Simulation summary

crystal  symmetry  theory  result
orthorhombic Ni$_{5}$Al$_{3}$  Cmmm, #65  r2SCAN meta-GGA  states at the Fermi level per eV per atom of its element (Ni 3d) 0.53; states at the Fermi level per eV per atom of its element (Al 3p) 0.26
hexagonal MgZr$_{6}$Bi$_{2}$  P$\bar{6}$2m, #189  r2SCAN meta-GGA  states at the Fermi level per eV per atom of its element (Zr 4d) 0.82; states at the Fermi level per eV per atom of its element (Bi 6s) 0.003; states at the Fermi level per eV per atom of its element (Bi 6p) 0.063
orthorhombic Sc$_{2}$Ni$_{2}$Ga  Cmmm, #65  r2SCAN meta-GGA  states at the Fermi level per eV per atom of its element (Sc 3d) 0.54; states at the Fermi level per eV per atom of its element (Ni 3d) 0.41; states at the Fermi level per eV per atom of its element (Ga 4s) 0.033; states at the Fermi level per eV per atom of its element (Ga 4p) 0.43
PdAu5Bi4  I4  r2SCAN meta-GGA  states at the Fermi level per eV per atom of its element (Pd 4d) 0.30; states at the Fermi level per eV per atom of its element (Au 5d) 0.11; states at the Fermi level per eV per atom of its element (Bi 6s) 0.021; states at the Fermi level per eV per atom of its element (Bi 6p) 0.64